First-principles data

- Cs2Hg2UTe4 (P2/m): r2SCAN+rVV10 VB effective density of states at 300 K 1.1e+20 cm^-3, splitting between the top valence band and the next same-spin band 0.21 eV, ΔE to VB top of opposite spin 0.19 eV
- rhombohedral Ni5O8 (R-3m): r2SCAN+U VB effective density of states at 300 K 1.2e+20 cm^-3, splitting between the top valence band and the next same-spin band 0.00 eV, ΔE to VB top of opposite spin 0.27 eV
- elpasolite Cs2LiGdBr6: r2SCAN+rVV10 VB effective density of states at 300 K 3.8e+20 cm^-3, splitting between the top valence band and the next same-spin band 0.00 eV, ΔE to VB top of opposite spin 0.00 eV
- tetragonal ScNpTiO6 (P42nm): DFT (r2SCAN) VB effective density of states at 300 K 1.8e+21 cm^-3, splitting between the top valence band and the next same-spin band 0.00 eV, ΔE to VB top of opposite spin 1.46 eV
- monoclinic C10H12MnN2O8S2 (P21/c): r2SCAN+rVV10 VB effective density of states at 300 K 7.5e+20 cm^-3, splitting between the top valence band and the next same-spin band 0.00 eV, ΔE to VB top of opposite spin 2.26 eV
- tetragonal Ce2O2BrCl (P4mm): r2SCAN+U VB effective density of states at 300 K 5.2e+20 cm^-3, splitting between the top valence band and the next same-spin band 0.08 eV, ΔE to VB top of opposite spin 2.59 eV
- Ba2CdNpS5 (Cmc21): r2SCAN+rVV10 VB effective density of states at 300 K 1.1e+20 cm^-3, splitting between the top valence band and the next same-spin band 0.00 eV, ΔE to VB top of opposite spin 0.34 eV
- monoclinic RbPuGeTe3 (P21/m): r2SCAN+rVV10 VB effective density of states at 300 K 1.5e+20 cm^-3, splitting between the top valence band and the next same-spin band 0.00 eV, ΔE to VB top of opposite spin 0.40 eV